Simulation summary

1. 2H-CuAlO2 (P63/mmc), (11-20) surface, 7.1 Å film: DFT-PBEsol ionization potential 4.65 eV
2. SrSi2 (P-3m1), (11-20) surface, 5.9 Å film: DFT-PBE (remark: doubtful: it includes the strain energy of another functional's geometry) surface energy per unit area 0.61 J/m²